Calculated properties

Formula & Space group & System & Method & Remark & Result \\
\hline
In-Ga-Zn oxide (amorphous, 1:3:2 metal atomic ratio) & - & Ga atom (neighbours O at 1.82, 1.82 and 1.86 Å; nearest metal Zn at 2.93 Å; 1.79 Å from the defect) at an O vacancy (charge +1; the missing O was bonded to 1 In and 2 Ga; nearest metals Ga at 1.8 Å, Ga at 1.9 Å, In at 2.7 Å, Zn at 3.4 Å and In at 3.5 Å) & DFT (r2SCAN) & not checked against measurements; a learned potential made the glass; this method's Ga and In couplings were 30 to 70% too small in two measured radicals; the isotropic part lacks core polarization; this form is never the stable one in HSE06 & a_iso for ⁶⁹Ga 815 MHz; smallest-magnitude principal value of the ⁶⁹Ga hyperfine tensor 765 MHz; principal ⁶⁹Ga HFCC (middle in magnitude) 769 MHz; largest-magnitude principal component of the gallium-69 hyperfine interaction 909 MHz \\
zinc-blende GaP & F-43m & - & DFT (PBEsol) & - & P self-force constant (same in all directions) 12.5 eV/Å² \\
amorphous In-Ga-Zn oxide (In:Ga:Zn = 3:2:1) & - & Ga atom (bonded to 4 O; 3.37 Å from the defect) at an O vacancy (charge +2; the missing O was bonded to 2 In and 1 Ga; nearest metals In at 2.2 Å, Ga at 2.3 Å, In at 2.6 Å, In at 3.0 Å and Ga at 3.4 Å) & LAK on r2SCAN geometries & such values missed their lab check; a learned potential made the glass & quadrupole interaction constant C_Q of the ⁷¹Ga nucleus 16.1 MHz \\
ionizing collision of an electron with a free GeH2FCl molecule producing GeH2F + Cl⁺ + 2e & - & - & PBE0-D3(BJ)//ωB97X-D3(BJ) & not checked against measurements & thermochemical threshold at 0 K 17.12 eV \\
one Ni atom on free-standing graphene with a four-atom hole (one C and its three neighbours) whose 6 rim atoms each carry one H & - & where it lands & r2SCAN+rVV10 & this method missed its lab check & atom–sheet distance, measured from the sheet's mid-plane 0.44 Å \\
Si3Ge (P-4m2) with a substitutional Bi concentration of 7.5×10²⁰/cm³ (6.25% of Ge lattice sites) & - & ordered alloy supercell, periodic charge-neutral doping, pristine r2SCAN lattice constants, SOC not included & HSE06 on r2SCAN geometries & not checked against measurements & shift with doping of the lowest-lying state of the split conduction band minimum (CBM) -0.250 eV; CB-edge spectral weight in the lowest split level 87 %; energy of the second-lowest split conduction-band-edge level in the doped crystal relative to the undoped edge 0.233 eV; spectral weight carried by the second-lowest level arising from the conduction-band-edge splitting 10 % \\
clean (110) surface of RuAl & - & Cl atom (in Cl3MoO; bonded to Mo, and to Ru of the surface) of reacted MoOCl4 (split into Cl3MoO (on Al and Ru) and Cl (on Al and Ru)), θ = 1.00 nm⁻² & RPBE ΔSCF on r2SCAN+rVV10 geometries & not checked against measurements; other products may be lower & BE(Cl 2p3/2) + Φ(adsorbate-free surface) − BE(Cl 2p3/2, Cl bonded to Mo in MoOCl4 gas) -2.24 eV \\
SiFI3* on the Si-terminated hexagonal MoSi2(10-11) surface & - & - & RPBE//rev-vdW-DF2 & the same calculation in rev-vdW-DF2 missed its lab check & energy of adsorption (negative = exothermic) 0.32 eV; formation energy w.r.t. HF(g) + SiH4(g) + HI(g) + H2(g) -2.49 eV \\
fragmentation of adsorbed Co(PF3)4 into Co(PF3)3 and PF3 adspecies on Si-terminated CoSi2(111) & - & - & rev-vdW-DF2 & the saddle is mainly another motion than the bond's breaking & TS Co···P distance (bond cleavage) 2.19 Å; magnitude of the TS imaginary frequency with the slab atoms held fixed 52 1/cm; net atomic Bader charges summed over the adsorbate in the transition state 0.01 e; change in forward activation energy on including zero-point energy -0.01 eV \\
gaseous As(NH2)2 & - & name: diamidoarsenic & ωB97M-V//ωB97X-D3(BJ) & - & cation relaxation energy (E_relaxed − E_neutral geometry) -0.71 eV \\
wurtzite Ga0.75Sc0.25N with Al on 50% of the cation sites & - & stress-free, one quasi-random Al24Sc12Ga12N48 cell & DFT (LDA) & - & a-axis length 3.214 Å; c lattice parameter 5.017 Å \\
a-InGaZnO4 (cooling rate 270 K/ps) & - & O atom (bonded to 2 In and 2 Zn; 2.71 Å from the defect) at interstitial H (charge -1; as H on metal; nearest metals Zn at 1.6 Å, Zn at 2.0 Å, In at 2.7 Å, Ga at 2.8 Å and Zn at 3.1 Å) & DFT (r2SCAN) & such values missed their lab check; a learned potential made the glass; usually not the lowest form at this charge; includes a lasting rearrangement of the glass & ¹⁷O quadrupole coupling constant (C_Q) -3.81 MHz; asymmetry parameter of the nuclear quadrupole interaction 0.26 \\
P grain-boundary diffusion in fcc Cu along the Σ5 (310)[001] symmetric tilt boundary & - & - & DFT (PBEsol) & the same calculation in r2SCAN missed its lab check & relative stability of substitutional P (energy above the lowest-energy P state there) 0.00 eV; energy of the P_Cu–V_Cu pair relative to the most stable P state there 0.41 eV; relative energy of the P interstitial or interstitialcy, referenced to the most stable P state there 0.05 eV \\
amorphous In-Ga-Zn oxide (In:Ga:Zn = 1:4:1) & - & O atom (bonded to 2 Ga and 1 Zn; 2.92 Å from the defect) at an O vacancy holding one H (charge -1; as H on metal; the missing O was bonded to 3 Ga; nearest metals Ga at 1.8 Å, Ga at 2.2 Å, Ga at 2.4 Å, Ga at 2.8 Å and Zn at 3.2 Å) & HSE06 on r2SCAN geometries & such values missed their lab check; a learned potential made the glass; it may ionize in a larger cell; metals trap two of the electrons, and in HSE06 such forms are almost never as stable as charge +1 & ¹⁷O quadrupole coupling constant (C_Q) 5.19 MHz \\
polar Pca2₁ HfO2 containing Sm on 6.25% of cation sites together with compensating O-site vacancies on 1.56% of O sites & - & zero stress, single Hf30Sm2O63 SQS, homogeneous polarization switching via Pbcm, O ions crossing the cation planes & DFT (LDA) & the same calculation in r2SCAN+rVV10 missed its lab check; real films switch at far lower fields & intrinsic switching field from the maximum slope of the energy path, forward 18.8 MV/cm; homogeneous-switching coercive field from the path's steepest slope, backward 18.6 MV/cm \\
the gas-phase dissociative electron attachment e⁻ + B(CH2tBu)Cl2 → BCl2 + CH2tBu⁻ & - & - & ωB97M-V//ωB97X-D3(BJ) & not checked against measurements & thermochemical threshold at 0 K 4.37 eV \\
H-covered Si(110) & - & reaction GeCl2(g) + H* → GeHCl2* (insertion in a surface bond) at a surface Si atom, 1.25 nm² cell & r2SCAN+rVV10 & - & Ge-Si bond length of the newly formed bond in the product 2.41 Å; Ge-H bond length of the newly formed bond in the product 1.52 Å \\
substitutional C at the Ni site 3.3 Å below the Ni/Si-terminated NiSi(010) surface & - & unit cell with b < a < c, C leaves the site during geometry optimization & BEEF-vdW on rescaled rev-vdW-DF2 geometries & the same calculation in rev-vdW-DF2 missed its lab check on pure metals & substitution energy E_sub with μ_C = E(CH4) − 2 E(H2) in the gas phase and μ_Ni from FM bulk Ni 4.32 eV; impurity segregation energy, E(this site) − E(same site type 5.0 Å deep) -0.24 eV \\
chlorine-containing 70° asymmetric GB with boundary planes (10 -6 -4 1) and (8 -6 -2 -9) in hcp ruthenium & - & minimum-energy arrangement found, solute density 1.99 atoms nm⁻² & LAK + Landauer transport & the same calculation in r2SCAN missed its lab check on pure metals' clean boundaries; the solute changed the boundary's structure & ΔγGB (specific resistance change from the clean GB) 0.154 fΩ m²; specific resistance (resistance × area) 0.919 fΩ m²; average electron reflection coefficient, incident from the (10 -6 -4 1) grain 56.6 %; average electron reflection coefficient, incident from the (8 -6 -2 -9) grain 61.8 %; Landauer G/A 0.6442 ×10¹⁵ S/m² \\
In-Ga-Zn oxide (amorphous, 5:1:6 metal atomic ratio) & - & O vacancy (charge +1; the missing O was bonded to 1 In, 1 Ga and 2 Zn; nearest metals Ga at 1.7 Å, Zn at 1.8 Å, Zn at 2.0 Å, In at 2.6 Å and Zn at 3.3 Å) & LAK on r2SCAN geometries & not checked against measurements; a learned potential made the glass; this form is never the stable one in HSE06 & standard deviation σ of the entire In, Ga and H hyperfine pattern in ESR 24.3 mT; rms width of the whole ESR spectrum from In, Ga and H hyperfine coupling with the dominant nucleus omitted 6.8 mT; unpaired-spin participation ratio relative to the cell size (about 160 atoms) 0.082 \\
FeB-type HfSi & - & - & r2SCAN+rVV10//rev-vdW-DF2 & not checked against measurements & Gibbs free energy of formation at 200 °C (harmonic approximation) -0.862 eV atom⁻¹; Gibbs free energy of formation at 300 °C (harmonic approximation) -0.858 eV atom⁻¹; Gibbs free energy of formation at 400 °C (harmonic approximation) -0.854 eV atom⁻¹ \\
B/P co-doped amorphous silica (3 B and 2 P per 14 Si, Si28B6P4O75 supercell) & - & reaction Si-O + H2O → Si-OH + H-O of one molecule with one Si-O bond, single typical site: bond length 1.64 Å, Si under attack with 4 O neighbors, departing O with 2 Si neighbors and a bond angle of 128° & r2SCAN+rVV10 & the glass is a bond-switching model & ZPE correction to the energy of the unreacted molecule next to the bond (relative to the free gas and bare glass) 0.08 eV; ZPVE contribution to the reaction energy ΔEr (w.r.t. the gas-phase reactant and guest-free glass) 0.09 eV \\
amorphous SiO2 with 4.1 OH/nm² & - & reaction O-H* + Ru(tmm)(CO)3 → O-Ru(CO)3(tmm·H)* (Ru(tmm)(CO)3 = tricarbonyl(trimethylenemethane)ruthenium) at a full inhibitor layer of (3-aminopropyl)triethoxysilane (bound by APTES + H* → SiC7H18NO2* + C2H6O; 1.4 per nm²), less one molecule per cell,, 1.45 nm² slab cell, gas phase at 10 Pa & transition-state theory on optB88-vdW//r2SCAN+rVV10 & not checked against measurements; from a constrained structure, not a true saddle; one patch of a glass that a learned potential made; the product can fall back, so it assumes a further step that takes 1 s; the slab has a lower form; with estimated vibrations & common logarithm of the net per-site reaction rate in s⁻¹ at 150 °C, competition from other reactions ignored -6.1; common logarithm of the net per-site reaction rate in s⁻¹ at 250 °C, competition from other reactions ignored -5.6; common logarithm of the net per-site reaction rate in s⁻¹ at 350 °C, competition from other reactions ignored -6.7 \\
In-Ga-Zn oxide (amorphous, 2:2:1 metal atomic ratio) & - & In atom (bonded to 5 O; to 6 O without the defect; 3.60 Å from the defect) at interstitial H (charge +1; as a hydroxyl; nearest metals In at 2.4 Å, In at 2.6 Å, Ga at 2.7 Å, In at 3.1 Å and In at 3.3 Å) & HSE06 on r2SCAN geometries & such values missed their lab check, which had only other elements; a learned potential made the glass; includes a lasting rearrangement of the glass; the sign means little, as η is near 1 & ¹¹⁵In quadrupolar coupling constant C_Q 267 MHz \\
hydroxylated monoclinic ZrO2(-111), with 4.5 bridging OH per nm² & - & surface Zr atom (bonded to 6 O; 1.4 Å below the adsorbate-free surface's top heavy atom) beside intact adsorbed SiMe3(NMe2), coverage 0.75 per nm² & r2SCAN ΔSCF on r2SCAN+rVV10 geometries & its lab check passed, but had no case like this; a bond of the surface opens; less sure for a transition metal in a compound & ΔBE(Zr 3d5/2) vs. the substrate peak 0.28 eV; Zr 3d5/2 core-level shift excluding final-state screening, relative to the same line of the substrate 0.22 eV; final-state contribution to the Zr 3d5/2 core-level shift relative to the substrate peak 0.06 eV \\
isolated system of one neutral nickel atom and one neutral thallium atom & - & lowest state found, referenced to the free atoms & scalar-relativistic r2SCAN & not checked against measurements; lacks spin-orbit coupling, which matters here & pair potential V(r) at r = 1.6 Å 11.08 eV; pair potential V(r) at r = 1.8 Å 3.183 eV; pair potential V(r) at r = 2 Å 0.015 eV; pair potential V(r) at r = 2.2 Å -1.515 eV \\
surface-chlorinated monoclinic HfO2(-111) (Cl coverage: 9.2 atoms/nm²) & - & reaction Hf(THF)* + THF(g) → Hf(THF)2* at a top Hf atom (originally bonded to 4 O and 3 Cl), simulation cell with a 1.31 nm² cross-section parallel to the surface & r2SCAN+rVV10 & not checked against measurements; a state may be metastable; crowded by its periodic images; includes the strain of a crowded layer; may include a rearrangement of the surface & ΔE of ligand uptake -0.78 eV \\
reaction MoCp(CO)2* → Mo(CO)2* + (Cp)* on Mo(110) precovered with 11.4 O per nm² & - & 1.75 nm² of surface per periodic cell & r2SCAN+rVV10//rev-vdW-DF2 & the same calculation in rev-vdW-DF2 missed its lab check on clean surfaces' barriers; the layer rearranges into a higher form than its reference, and a lower one may exist; the layer has a lower arrangement that the search missed; the barrier may be far too high, as the path may not begin at the reactant's lowest pose & reverse reaction barrier with respect to separately adsorbed products 2.53 eV \\
AlI adsorbate on γ-phase TiAl(110) with Al termination & - & - & detailed balance with unit sticking on rev-vdW-DF2 & this method missed its lab check on binding energies & log10 of the rate constant for desorption in s⁻¹ at 200 °C -9.4; log10 of the rate constant for desorption in s⁻¹ at 300 °C -5.0; log10 of the rate constant for desorption in s⁻¹ at 400 °C -1.9 \\
ZrNi2Si2 & I4/mmm & J ∥ [1-10] on (110), single crystal, Fuchs-Sondheimer-type diffuse surfaces with p = 0 & r2SCAN + a Boltzmann size-effect model & not checked against measurements; its bulk resistivity comes from a calculation that missed its lab check & resistivity at 295 K for a film thickness of 5 nm 24.2 μΩ-cm; resistivity at 295 K for a film thickness of 10 nm 20.1 μΩ-cm; resistivity at 295 K for a film thickness of 20 nm 17.9 μΩ-cm \\
near-interface As dangling bond backed by Al, Ga and In (one each) in an Al2O3 on As-terminated In0.5Ga0.5As(001) stack & - & 1.0 Å into the In0.5Ga0.5As from interface 2, the lower As-terminated (001) face of In0.5Ga0.5As against Al2O3, total charge 0, reaction: As-H + H′2 → As-H′ + HH′ & HISS & one path at one site in one model; an end point may not be fully relaxed; the path dips below its end; not checked against measurements & reaction energy (negative = exothermic) 0.00 eV \\
bare TiN(100) & - & reaction Ru(tmm)(CO)3 → Ru(tmm)(CO)2* + CO* (Ru(tmm)(CO)3 = tricarbonyl(trimethylenemethane)ruthenium) at a full inhibitor layer of benzenethiol (bound by PhSH → C6H5S* + ½ H2; 2.8 per nm²), less one molecule per cell,, 1.78 nm² cell & r2SCAN+rVV10 & not checked against measurements & final-state energy with products adsorbed, relative to reactants at infinite separation -0.85 eV \\